{"compound": "Sr2SnIrO6", "space_group": "P21/c", "method": "r2SCAN meta-GGA", "mean Bader effective charge Q_B of Sr [e]": 1.62, "mean Bader effective charge Q_B of Sn [e]": 2.56, "mean Bader effective charge Q_B of Ir [e]": 1.78, "mean Bader effective charge Q_B of O [e]": -1.26}
{"compound": "RhPt6Zn", "space_group": "P4/mmm", "method": "r2SCAN meta-GGA", "imaginary dielectric function ε_2 (interband only) at 3 eV": 13, "imaginary dielectric function ε_2 (interband only) at 5 eV": 5.3}
{"compound": "Ba₄O₃F₂", "space_group": "C2/m, no. 12", "method": "r2SCAN meta-GGA", "bulk modulus K [GPa]": 52}
{"compound": "NiRhSi2", "space_group": "P4mm", "method": "r2SCAN meta-GGA", "shortest Ni–Si bond length [Å]": 2.30, "shortest Rh–Si bond length [Å]": 2.43}
{"compound": "BiAgTl₂F₆", "space_group": "C2/m, no. 12", "method": "HSE06 hybrid DFT", "computed energy band gap [eV]": 3.70}
{"compound": "Zn₂PtNiZr₂Mg₂", "space_group": "P-4m2, no. 115", "method": "r2SCAN meta-GGA", "density of states at the Fermi level [per eV per atom]": 0.47}
{"compound": "TaLuB₄", "space_group": "Immm, no. 71", "method": "r2SCAN meta-GGA", "B 2p electron count per atom (filled states)": 2.5, "boron 2p band centre (filled states only, Fermi level at zero) [eV]": -5.20}
{"compound": "Ba2SiS4", "space_group": "P21/m", "method": "r2SCAN+rVV10", "Ba 5p electron count per atom (filled states)": 6.0, "DOS-weighted average of E − E_VBM over occupied Ba 5p states [eV]": -11.82, "Si 3p electron count per atom (filled states)": 2.3, "S 3p electron count per atom (filled states)": 5.0, "DOS-weighted average of E − E_VBM over occupied S 3p states [eV]": -1.66}
{"compound": "Al₇Au₄Sc₃", "space_group": "C2/m, no. 12", "method": "r2SCAN meta-GGA", "density of states at the Fermi level with spin-orbit coupling [per eV per atom]": 0.32}
{"compound": "TaAmNaKO₅", "space_group": "P4/nmm, no. 129", "method": "r2SCAN meta-GGA", "magnitude of C_Q(Na) [MHz]": 1.83, "highest nuclear quadrupole resonance frequency of sodium [MHz]": 0.914, "EFG tensor eigenvalue V_zz for Ta [×10²¹ V/m²]": 23.8, "Ta quadrupolar asymmetry parameter η_Q": 0.00, "magnitude of C_Q(Ta) [MHz]": 1828, "highest nuclear quadrupole resonance frequency of tantalum [MHz]": 392}
{"compound": "PbMgRbCs", "space_group": "Ama2, no. 40", "method": "r2SCAN shifted to the HSE06 gap", "n_∞": 3.46, "optical dielectric constant": 11.9, "index of refraction at 589 nm": 2.44, "Δn (long-wavelength limit)": 0.677, "birefringence Δn at 589 nm": 0.915, "direct-transition absorption onset at α = 1 × 10⁴ cm⁻¹ [eV]": 0.69}
{"compound": "CaWB4", "space_group": "Pbam", "method": "r2SCAN meta-GGA", "mean atomic volume [Å³/atom]": 10.5}
{"compound": "ZnPt₃B", "space_group": "C2/m, no. 12", "method": "r2SCAN meta-GGA", "ω_p [eV]": 5.69, "Fermi-surface rms average of v_F [×10⁵ m/s]": 7.77, "interconnect figure of merit ρλ [×10⁻¹⁶ Ω m²]": 12.4, "smallest principal plasma frequency [eV]": 4.60, "Drude plasma energy (maximum over directions) [eV]": 6.40, "best-axis ρλ [×10⁻¹⁶ Ω m²]": 10.0}
{"compound": "Sn₂InCa₃", "space_group": "P4/mmm, no. 123", "method": "r2SCAN meta-GGA", "mean atomic volume [Å³/atom]": 28.4}
{"compound": "TiK₃F₆", "space_group": "P-1, no. 2", "method": "HSE06 hybrid DFT", "computed energy band gap [eV]": 3.38}
{"compound": "Ga₂ZnLa₅", "space_group": "I4/mcm, no. 140", "method": "r2SCAN meta-GGA", "rigidity modulus [GPa]": 15.0, "E-modulus [GPa]": 39.8, "Poisson's ratio ν": 0.33, "density [g/cm³]": 6.23, "bulk modulus [GPa]": 37.6, "A_U": 0.91}
{"compound": "Zn₁₀Cu₂Y", "space_group": "Fmmm, no. 69", "method": "r2SCAN meta-GGA", "nearest-neighbour Cu–Cu distance [Å]": 2.48, "nearest-neighbour Zn–Zn distance [Å]": 2.48, "shortest Cu–Zn bond length [Å]": 2.50, "shortest Y–Zn bond length [Å]": 3.08}
{"compound": "PuTl₃Rb₂O₆", "space_group": "C2/m, no. 12", "method": "r2SCAN meta-GGA", "m_e*[010] [m0]": 2.8, "conduction-band effective mass at 15° from [101] [m0]": 2.8, "conduction-band effective mass at 12° from [10−1] [m0]": 4.8}
{"compound": "Mn₃SrRb₄F₁₂", "space_group": "Im-3m, no. 229", "method": "r2SCAN+U", "largest on-site spin moment (sphere-integrated) [Bohr magnetons]": 4.18}
{"compound": "Na₂SeF₆", "space_group": "P-31m, no. 162", "method": "HSE06 hybrid DFT", "computed smallest direct gap [eV]": 5.69, "computed band gap including spin-orbit coupling [eV]": 5.63}
{"compound": "C₂₁H₁₄NOP", "space_group": "P2₁, no. 4", "method": "r2SCAN+rVV10", "m_e*[010] [m0]": 11, "electron effective mass along a direction 6° from the reciprocal axis c* [m0]": 36}
{"compound": "VLi₂F₄", "space_group": "Imma, no. 74", "method": "HSE06 hybrid DFT", "computed smallest direct gap [eV]": 4.56}
{"compound": "Sc2FeGa3", "space_group": "P63/mmc", "method": "r2SCAN meta-GGA", "(ρλ)_max (worst transport axis) [×10⁻¹⁶ Ω m²]": 28.1}
{"compound": "Y5Sn", "space_group": "Cmmm", "method": "r2SCAN meta-GGA", "second-order elastic constant C11 [GPa]": 69.6, "second-order elastic constant C12 [GPa]": 31.9, "second-order elastic constant C13 [GPa]": 34.3, "second-order elastic constant C22 [GPa]": 75.3, "second-order elastic constant C23 [GPa]": 30.1, "second-order elastic constant C33 [GPa]": 68.4}